wurtzite AlN [P63mc], Re on Al's site, charge +3, spin 1/2, about Cs symmetry, nucleus: Al with 4 N at 1.84 to 1.98 Å, 3.22 Å from the atom with the most spin, mean of 2 alike; PBEsol on HSE06 geometries (remark: the isotropic part lacks core polarization); isotropic component of the aluminum-27 hyperfine interaction 21.2 MHz; b(²⁷Al) = (A∥ − A_iso)/2 2.59 MHz